Calculated properties

We ran PBEsol on trigonal ZnHg5STe5 in P3m1 and found that its G_VRH is 14.36 GPa, its polycrystalline Young's modulus (Hill) is 38.87 GPa, its elastic stiffness constant C11 is 62.90 GPa, its elastic stiffness constant C12 is 36.76 GPa, its elastic stiffness constant C13 is 30.01 GPa and its elastic stiffness constant C33 is 79.71 GPa. When CdAuSb in P63mc is calculated with OFR2, the density of states N(E) averaged over approximately EF ± 0.2 eV is 0.347 states/eV per atom. We ran rVV10 on monoclinic C6H14N4O6 in P21/c (+3% biaxial strain parallel to (100)) (remark: doubtful) and found that its average electron effective mass is 6.55 m_0. When MnFe3 in Pmmn is calculated with PBEsol (remark: doubtful), the density of states N(E) averaged over approximately EF ± 0.2 eV is 1.121 states/eV per atom and the spin polarization around the Fermi energy is -11.71 %. We ran HSE12 on orthorhombic BNH5Br in Cmc21 and found that its strong-absorption onset (α = 10 μm⁻¹) is 7.603 eV, its reflectance at 589 nm is 6.156 %, its index of refraction n for 589 nm light is 1.660, its 589 nm extinction coefficient is 0.000, its index of refraction n for 193 nm light is 1.908 and its 193 nm extinction coefficient is 0.000. We ran MACE-MPA-0 (machine-learned potential) on orthorhombic BiCa2I in Imma and found that its aggregate shear-wave velocity VS is 1.766 km/s and its ΘD (elastic) is 178.1 K. When C15 Cr2Nb in Fd-3m (+2% [110] uniaxial strain, lateral dimensions fixed) is calculated with TM, the density of states N(E) averaged over approximately EF ± 0.2 eV is 1.105 states/eV per atom. When orthorhombic Fe2CuSrF8 in Cmmm is calculated with PBEsol, the ΔHf is -2.3 eV/atom.